Simulation summary

When monoclinic KNa2TlBrCl3 in #6 (+3% biaxial (001) strain at constant perpendicular cell length) is calculated with HSE06+BSE, the binding energy of the lowest direct exciton is 0.794 eV, the energy of the lowest bright exciton is 3.953 eV and the refractive index at 589 nm with excitons is 1.966. We ran DFT-HSE06 on monoclinic Cs2RbK3At6 in #8 and found that its calculated band gap is 3.87 eV. We ran PET-MAD-S 1.6 (machine-learned potential) on hexagonal CaPdTe in #187 and found that its lowest optical phonon at the zone centre (negative if imaginary) is 68.12 cm⁻¹. When LaRu2RhB2 in Cmmm is calculated with DFT-PBEsol, the bulk modulus is 226 GPa. We ran DFT-r2SCAN on Z-phase TaCrN in P4/nmm and found that its volume is 11.0 Å³ per atom. When tetragonal BaGaSiF in #129 is calculated with DFT-r2SCAN, the density is 4.856 g/cm³, the mean distance to the nearest neighbour is 2.602 Å, the lattice constant a is 4.211 Å, the lattice constant c is 9.804 Å and the mean distance from the Ga site to its 4 nearest neighbours is 2.577 Å. We ran r2SCAN+rVV10 on monoclinic CuC2N2S2 in #12 (remark: without LO-TO splitting) and found that its top optical phonon is 2167 cm⁻¹. When trigonal LaInSi2 in #164 is calculated with PET-MAD-S 1.6 (machine-learned potential), the elastic constant C44 is 28.77 GPa, the Poisson's ratio (Hill average) is 0.298, the longitudinal speed of sound in a polycrystal is 4.386 km/s, the transverse speed of sound in a polycrystal is 2.353 km/s and the elastic Debye temperature is 271.3 K. We ran DFT-PBEsol on orthorhombic Zr2TaN3 in #71 (in the unit cell of Zr2VN3) and found that its density of states within about 0.2 eV of the Fermi level is 0.342 states/eV per atom. We ran DFT-r2SCAN on Ta2MoSi6 in C222 and found that its bulk modulus is 202 GPa. We ran DFT-r2SCAN on tetragonal SrAg2S2 in #139 and found that its volume is 21.4 Å³ per atom. We ran r2SCAN+SOC on monoclinic Ga2B2N2SbAs in #8 and found that its volume is 13.9 Å³ per atom.